| formula | space group | functional | remark | result |
|---|---|---|---|---|
| Sr2ScMoO6 (strontium scandium molybdenum oxide) | C2/m | r2SCAN+U | - | Neel temperature 35 K; mean field temperature 73 K; Curie Weiss temperature -67 K; magnon bandwidth 39 meV; fastest magnon speed 25 km/s; slowest magnon speed 2.7 km/s |
| intermetallic LaIrPtIn5 | Imm2 | r2SCAN | metallic, and in good metals electrons carry most of the heat | bulk over shear modulus 2.48; longitudinal sound speed 3.73 km/s; transverse sound speed 1.91 km/s; mean sound speed 2.14 km/s; Debye temperature 225 K; minimum lattice thermal conductivity 0.52 W/(m K) |
| LiTl3Mn2Cl9 (lithium thallium manganese chloride) | P-3m1 | HSE06 | - | theoretical band gap 0.00 eV |
| CoSc2IrO8 | Cmmm | r2SCAN+U | - | bulk modulus 177 GPa |
| ScCoSi2 (scandium cobalt silicide) | Cmcm | r2SCAN | - | interband ε2 (3 eV) 17; interband ε2 (5 eV) 12 |
| Co6AlGe (cobalt aluminum germanide) | P4/mmm | r2SCAN | - | permittivity at 633 nm (ε1) -9.3; permittivity at 633 nm (ε2) 23 |
| intermetallic BaCa2Pd | Cmcm | r2SCAN | - | interband ε2 (0.5 eV) 49; interband ε2 (0.75 eV) 41; interband ε2 (1 eV) 30; interband ε2 (1.25 eV) 26; interband ε2 (1.5 eV) 16; interband ε2 (2 eV) 8.5 |
| FrFe2Br8 (francium iron bromide) | C2/m | HSE06 | - | theoretical band gap 0.00 eV |